Computed values

- SnGeSe3 (space group #162): DFT-HSE06 D(E) averaged from about 0.2 eV below to about 0.2 eV above E_F 0.319 states/eV per atom
- (001)-oriented ZrNi2Ge3 surface (space group #139), 11.9 Å film: DFT-HSE06 D(E) averaged from about 0.2 eV below to about 0.2 eV above E_F 0.445 states/eV per atom
- (11-20)-oriented CaYRh4Sn2 surface (space group #187), 8.9 Å film: r2SCAN+SOC D(E) averaged from about 0.2 eV below to about 0.2 eV above E_F 0.615 states/eV per atom
- LaGe3 (space group R-3m), neutral La vacancy (site 2 of 2), 48-atom cell, Ge-rich: DFT-r2SCAN E_f 1.1 eV
- Mg4Pt2Ag (space group R-3m), Cd substituting for Ag, 1 in 4: DFT-r2SCAN energy of substitution 0.0 eV
- ZrCu4Al (space group F-43m): DFT-HSE06 D(E) averaged from about 0.4 eV below to about 0.4 eV above E_F 0.467 states/eV per atom
- Zr2TiS3Se3 (space group R3): PET-OMat-S+D3(BJ) (machine-learned potential) enthalpy of formation -1.4 eV per atom
- (11-20)-oriented Au3Ag3In2 surface (space group #156), 4.4 Å film: WC (remark: doubtful) D(E) averaged from about 0.2 eV below to about 0.2 eV above E_F 0.408 states/eV per atom
- Ca10InHg5 (space group Cm), middle pair: DFT-r2SCAN D(E) averaged from about 0.4 eV below to about 0.4 eV above E_F 0.835 states/eV per atom, defect pairing energy (negative when pairing is favourable) -0.010 eV
- GdVO4 (space group I41/amd), (100) surface, 10.8 Å film: HSE12s maximum local spin moment 6.958 μB
- HfTi5N5 (space group #12), Zr_Hf, 1 in 4: vdW-DF-C09 (remark: doubtful: it includes the strain energy of another functional's geometry) energy of substitution 0.2 eV
- AlGeTe3, sheet: DFT-HSE06 calculated width of the largest electronic gap close to E_F 1.949 eV, calculated energy separation between the highest filled and lowest empty states 1.949 eV
- ordered Hf0.8Zr0.2Se2 (space group #12): rVV10 (remark: doubtful) electron band mass 0.47 m0
- Li2HOCl (space group P4mm), sheet, 3 layers: rVV10 cleavage energy E_cl 1.5 J m-2
- YRuAl11 (space group #2), neutral v_Al (next to 8 Al and 2 Ru), 26-atom cell, from the pure elements: DFT-r2SCAN E_f 0.5 eV
- Ga6AlAs4Sb3 (space group #8), neutral v_As (site 1 of 4), 42-atom cell: DFT-r2SCAN average outward breathing displacement of the defect's nearest neighbours -0.623 Å, maximum atomic displacement in the host lattice 2.428 Å
- Sc2Se, (100) film, about 7 Å thick: DFT-r2SCAN vacuum work function 3.5 eV
- K2SnBr4 (space group C2/m): GW (G0W0 from r2SCAN) calculated band gap E_g 4.0 eV
- ScRhSi3 (space group Cmmm), (100) surface, 5.9 Å film: DFT-r2SCAN D(E) averaged from about 0.2 eV below to about 0.2 eV above E_F 0.592 states/eV per atom
- CdHgZnTe3 (space group P3m1), (11-20) surface, 9.0 Å film: HSE06@PBE electron affinity 3.7 eV
- MgAuCu2 (space group #139), Pd_Au, 11.1% Pd: r2SCAN+SOC D(E) averaged from about 0.4 eV below to about 0.4 eV above E_F 0.286 states/eV per atom
- LaYTa2O8 (space group #5), Zr_Ta (site 1 of 2), 1 in 4: DFT-r2SCAN energy of substitution 1.4 eV
- (010)-oriented Ba2GeNAs surface (space group #11), 4.2 Å film: HSE12 calculated minimum direct band gap 1.405 eV
- (001)-oriented BaZnCl4 surface (space group #60), 6.8 Å film: vdW-DF2 ionization potential (IP) 8.1 eV